[r2SCAN] NaCa2LaO4 (space group P2/m, no. 10): effective mass of holes at an angle of 2° to [10−1] = 0.54 m0, effective mass of holes at an angle of 3° to [101] = 9.4 m0, hole effective mass along b = 18 m0
[r2SCAN+rVV10] ordered Rb0.5Na0.5GaBr4 (space group R-3, no. 148): m_h* (ab plane) = 7.3 m0, effective hole mass along the crystallographic c axis = 9.6 m0